With DFT-r2SCAN, we obtain for fluorine-doped In<sub>2</sub>O<sub>3</sub> (Ia-3) containing 4.8×10²⁰ cm⁻³ of substitutional F_O (1.04% of that sublattice) (neutral dopants on a regular lattice, r2SCAN cell of the dopant-free crystal) (remark: not checked against measurements) a mean linear lattice strain if the cell were freed of 0.112 %, a linear lattice strain per dopant density of 2.35 Å³ and a computed change in the band gap from the dopants' lattice strain alone of -0.019 eV.
With DFT-r2SCAN, we obtain for SiGe (F-43m) with Mg on 3.12% of the Si sites (7.3×10²⁰ cm⁻³) (ordered alloy, periodic array of neutral dopants, at the undoped r2SCAN lattice) (remark: not checked against measurements) a mean linear lattice strain if the cell were freed of 0.248 %, a linear lattice strain per dopant density of 3.39 Å³ and a computed change in the band gap from the dopants' lattice strain alone of 0.011 eV.
Calculations on InGaZnO<sub>4</sub>:Sc (R3m, 11.1% substitution on the Zn site, [Sc] = 1.4×10²¹ cm⁻³) (charge-neutral periodic doped supercell, Ga and Zn in different crystal layers, at the pristine r2SCAN lattice parameters) with DFT-r2SCAN (remark: not checked against measurements) yield a mean linear lattice strain if the cell were freed of 0.374 %, a lattice strain along c if the cell were freed of 0.430 %, a lattice strain perpendicular to c if the cell were freed of 0.346 %, a linear lattice strain per dopant density of 2.74 Å³ and a computed change in the band gap from the dopants' lattice strain alone of -0.045 eV.
Calculations on F-43m BP containing 6.7×10²⁰ cm⁻³ of O_P defects (1.56% of P sites) (periodic impurity array (q = 0), undoped r2SCAN latt. params., site sym. 3m) with DFT-r2SCAN (remark: not checked against measurements) yield a mean linear lattice strain if the cell were freed of -0.142 %, a linear lattice strain per dopant density of -2.13 Å³ and a computed change in the band gap from the dopants' lattice strain alone of -0.006 eV.
With r2SCAN+rVV10, we obtain for 2H-WSe2 (P63/mmc) with Cl on 6.25% of the Se sites (2.0×10²¹ cm⁻³) (bulk layered crystal, periodic array of neutral dopants, at the undoped r2SCAN+rVV10 lattice) (remark: not checked against measurements; rough, as the carriers share unlike valleys) a mean linear lattice strain if the cell were freed of -0.251 %, a lattice strain along c if the cell were freed of -0.214 %, a lattice strain perpendicular to c if the cell were freed of -0.270 %, a linear lattice strain per dopant density of -1.24 Å³ and a computed change in the band gap from the dopants' lattice strain alone of -0.008 eV.
With DFT-r2SCAN, we obtain for bulk GaN (P63mc) in which calcium occupies 6.25% of the gallium positions (impurity density 2.7×10²¹ cm⁻³) (neutral dopants on a regular lattice, r2SCAN cell of the dopant-free crystal) (remark: not checked against measurements) a mean linear lattice strain if the cell were freed of 1.006 %, a lattice strain along c if the cell were freed of 1.008 %, a lattice strain perpendicular to c if the cell were freed of 1.005 %, a linear lattice strain per dopant density of 3.66 Å³ and a computed change in the band gap from the dopants' lattice strain alone of -0.203 eV.
Calculations on cubic SrTiO<sub>3</sub> (Pm-3m) with a 3.7% Ge fraction on the Ti sublattice (6.2×10²⁰ cm⁻³) (neutral dopants on a regular lattice, r2SCAN cell of the dopant-free crystal) with DFT-r2SCAN (remark: not checked against measurements) yield a mean linear lattice strain if the cell were freed of -0.102 %, a linear lattice strain per dopant density of -1.64 Å³ and a computed change in the band gap from the dopants' lattice strain alone of 0.007 eV.